Calculated properties

crystal & case & functional & result \\
\hline
gaseous BH3(py)⁻ & doublet, anion of: trihydrido(pyridine)boron & ωB97X-D3(BJ) & E_ZPE 3.180 eV \\
gaseous S(OH)2⁺ & doublet, cation of: dihydroxosulfur & ωB97X-D3(BJ) & E_ZPE 0.762 eV; min. harmonic vib. freq. 203 cm-1; highest harmonic vibrational frequency 3684 cm-1 \\
gaseous PH(CF3)⁺ & singlet, rearranged, cation of: hydrido(trifluoromethyl)phosphorus & ωB97X-D3(BJ) & E_ZPE 0.639 eV; min. harmonic vib. freq. 115 cm-1; highest harmonic vibrational frequency 2405 cm-1 \\
gaseous Hdmamp & name: 1-dimethylamino-2-methyl-2-propanol & ωB97X-D3(BJ) & E_ZPE 5.756 eV \\
gaseous AlMe3(C2H4) & name: (ethylene)trimethylaluminium & ωB97X-D3(BJ) & E_ZPE 4.376 eV \\
gaseous SnOBr⁺ & singlet, rearranged, cation of: bromooxotin & ωB97X-D3(BJ) & E_ZPE 0.087 eV \\
gaseous TiCp2Cl⁺ & singlet, cation of: chlorobis(cyclopentadienyl)titanium & ωB97X-D3(BJ) & E_ZPE 4.732 eV \\
gaseous CClI3⁻ & doublet, anion of: chlorotriiodomethane & ωB97X-D3(BJ) & E_ZPE 0.152 eV; min. harmonic vib. freq. 45 cm-1; highest harmonic vibrational frequency 739 cm-1 \\